Crystal & Space group & Case & Method & Remark & Result \\
\hline
Fe$_{2}$BiScO$_{6}$ & R3, #146 & spin-unpolarized & RPBE & - & density of electronic states g(E) within roughly 0.2 eV on either side of the Fermi level 0.912 states/eV per atom \\
W$_{4}$N$_{3}$ & I4/mmm, #139 & - & PBEsol & - & volume per atom 10.9 Å³/atom \\
NbSI2 & - & sheet & PBEsol & doubtful & electron band mass 0.31 mₑ \\
CdAg$_{3}$ & Pnnm, #58 & (100)-plane biaxial strain: +0.5% & PET-OMat-S (machine-learned potential) & - & E$_{strained}$ − E$_{unstrained}$ 0.282 meV atom⁻¹; mean in-plane stress (negative in compression) 0.481 GPa \\